{"formula": "Cs2PdTeO6", "sg": "P-3m1", "case": "(11-20) facet, 6.4 Å film", "xc": "HSE06", "computed Eg (direct) [eV]": 4.012}
{"formula": "K2NaNbSe4", "sg": "I-42m", "case": "(1 0 0) facet, 12.0 Å film", "xc": "HISS", "computed Eg (direct) [eV]": 2.793}
{"formula": "RbNa4I5", "sg": "C2/m", "case": "(0 1 0) facet, 6.9 Å film", "xc": "PBEsol", "E_vac − E_CBM [eV]": 2.3}
{"formula": "Sr2Te3Se", "sg": "P1", "xc": "HSE06", "remark": "doubtful: it includes the strain energy of another functional's geometry", "mixing energy relative to SrSe2 and SrTe2 in the C2/c structure [meV atom⁻¹]": 33.78}
{"formula": "VSnS4", "sg": "Imma", "xc": "HSE06", "computed band gap [eV]": 0.0}
{"formula": "In2AlGa3As4Sb2", "sg": "P1", "xc": "HSE06", "E_f [eV atom⁻¹]": -0.4}
{"formula": "CoPtCu2", "sg": "I4/mmm", "xc": "r2SCAN", "cell volume per atom [Å³/atom]": 13}
{"formula": "NbNi8", "sg": "I4/mmm", "case": "(1 0 0) facet, 15.0 Å film", "xc": "PBEsol", "surface energy σ [J m⁻²]": 2.8}
{"formula": "ScAlN2", "sg": "Pm", "case": "Ge_Al center (site 3 of 4), 1 in 8", "xc": "HSE06", "substitutional energy [eV]": 4.0}
{"formula": "NbW3Mo6", "sg": "P2_1/m", "case": "(1 0 0) facet, 14.9 Å film", "xc": "r2SCAN+SOC", "near-Fermi-level density of states (DOS, window half-width ≈ 0.2 eV) [states/eV per atom]": 0.667}
{"formula": "Hf2Pd2Cu2InGa", "sg": "P-4m2", "xc": "HSE06", "near-Fermi-level density of states (DOS, window half-width ≈ 0.4 eV) [states/eV per atom]": 0.277}
{"formula": "Sr5In3", "sg": "Fmmm", "xc": "r2SCAN", "near-Fermi-level density of states (DOS, window half-width ≈ 0.4 eV) [states/eV per atom]": 0.976}
{"formula": "Mn6CN2", "sg": "P-31m", "xc": "PBEsol+DMFT", "max. long-lived d moment (PM state) [μB]": 2.227, "largest instantaneous d-shell magnetic moment [μB]": 2.838}
{"formula": "Mg2Zn2S3Te", "sg": "Cm", "case": "(010) surface, 10.0 Å film", "xc": "PBEsol", "IP [eV]": 5.9}
{"formula": "In3Ga3AsSb5", "sg": "Cm", "xc": "r2SCAN", "near-Fermi-level density of states (DOS, window half-width ≈ 0.4 eV) [states/eV per atom]": 0.053}
{"formula": "calcium titanate-type magnesium aluminate", "case": "As_O center (next to 4 Al), 1 in 40", "xc": "vdW-DF-cx", "remark": "doubtful: it includes the strain energy of another functional's geometry", "substitutional energy [eV]": 10.9}
{"formula": "TiNb4", "sg": "C2/m", "case": "(1 1 0) facet, 13.0 Å film", "xc": "HSE06", "computed band gap [eV]": 0.0}
{"formula": "Sc6Se5S", "sg": "C2/m", "xc": "PBEsol", "lowest zone-center optical phonon frequency (negative if imaginary) [1/cm]": 93.00}
{"formula": "Ba2TiSe4", "case": "(100) film, about 7 Å thick (on the ordered crystal's own axes)", "xc": "vdW-DF3-opt1", "remark": "doubtful: the smearing may have much effect on the result", "E_vac − E_CBM [eV]": 4.3}
{"formula": "CaPt4Ga6", "sg": "P-6m2", "case": "Pd substituting for Pt (10-fold site), 1 in 12", "xc": "r2SCAN", "near-Fermi-level density of states (DOS, window half-width ≈ 0.4 eV) [states/eV per atom]": 0.352}
{"formula": "TiPt7", "sg": "I4/mmm", "xc": "HSE06", "near-Fermi-level density of states (DOS, window half-width ≈ 0.2 eV) [states/eV per atom]": 0.622}
{"formula": "Ge2ZnO2Br2", "sg": "P-1", "xc": "HSE06", "computed band gap [eV]": 3.2}
{"formula": "BaYCo4P4", "sg": "P4/mmm", "case": "(1 0 1) facet, 14.1 Å film", "xc": "r2SCAN", "work function [eV]": 4.4}
{"formula": "PbHg4Se5", "sg": "Imm2", "case": "(100) surface, 6.6 Å film", "xc": "LDA", "IP [eV]": 5.1}
{"formula": "Pb2Cd2S3Te", "sg": "Pm", "case": "V_Cd⁰ center (next to 3 S and 1 Te), 32-atom cell, from the pure elements", "xc": "HSE06", "remark": "doubtful: it includes the strain energy of another functional's geometry", "formation energy [eV]": 3.1}
{"formula": "LaBiO2Br2", "sg": "P4mm", "xc": "PBEsol", "a [Å]": 4.018, "unit cell dimension c [Å]": 7.635, "theoretical density [g/cm3]": 7.270, "avg. NN distance rNN [Å]": 2.631, "average distance between La and its 4 nearest neighbours [Å]": 2.378}
{"formula": "Na3Fe3Se6H2O22", "sg": "P1", "case": "close pair", "xc": "HSE06", "computed electronic gap between occupied and empty levels [eV]": 1.115, "net magnetic moment of the simulation cell (spin only) [μB]": 13, "highest spin moment of any atom [μB]": 4.174}
{"formula": "Ba2UCu2Se5", "sg": "C2/m", "case": "I_Se center (site 3 of 3), 1 in 15", "xc": "r2SCAN", "computed electronic gap between occupied and empty levels [eV]": 0.000}
{"formula": "MgBeSe2", "sg": "I-42d", "case": "(1 1 0) facet, 10.0 Å film", "xc": "r2SCAN+D3(BJ)", "E_vac − E_CBM [eV]": 3.0}
{"formula": "Sr4Pd2LiCuAs4", "sg": "Imm2", "xc": "r2SCAN", "E_f [eV atom⁻¹]": -1.1}
{"formula": "CdI2-type silicon disulfide", "sg": "P-3m1", "xc": "LDA", "computed widest gap in the density of states around EF [eV]": 1.222, "computed electronic gap between occupied and empty levels [eV]": 1.222}
{"formula": "MgCdZnSe3", "sg": "Imm2", "case": "(0 1 0) facet, 6.2 Å film", "xc": "r2SCAN", "computed band gap [eV]": 2.3}